- PtPd3GeSi3 in Pm: GGA-PBE theoretical VBM–CBM gap 0.00 eV
- 2H-WSe2 in P63/mmc: r2SCAN+D3(BJ) theoretical VBM–CBM gap 1.12 eV; vs measured: band gap = 1.2 eV (indirect)
- La2Y2Lu2O9 in P3m1, +2.4% uniaxial strain along [0001]: HSEsol theoretical VBM–CBM gap 5.05 eV
- MgZn2S2Se in P3m1, +3% biaxial strain in the (0001) plane: GGA-PBE theoretical VBM–CBM gap 1.53 eV
- TiW2NbO8 in Pmmm, +3% uniaxial strain along [010]: rSCAN theoretical VBM–CBM gap 0.00 eV
- TiO2 (anatase): GW (G₀W₀@PBE) theoretical VBM–CBM gap 3.52 eV; vs measured: band gap = 3.2 eV (anatase, bulk)
- alpha-LiSiNO, -3.6% axial strain in the [010] direction: GGA-PBE theoretical VBM–CBM gap 5.43 eV
- AlB3N3P in Pmm2: GW (G₀W₀@PBEsol) theoretical VBM–CBM gap 2.35 eV